| Compound | Case | Method | Remark | Average bond length for the stretching mode [Å] |
|---|---|---|---|---|
| amorphous SiO2 surface with 4.1 OH groups per nm² | band of the symmetric C-H stretch of CH3 bonded to C (one mode per cell) at the reacting site after the step O-H* + O-Si(nPr)Cl2* → (O)2Si(nPr)Cl* + HCl (earlier: Si(nPr)Cl3 binds at O-H and loses Cl as HCl), slab model with a cell area of 1.5 nm² | DFT (PBEsol) | one small patch, and a learned potential made the glass; the product may have lower forms | 1.104 |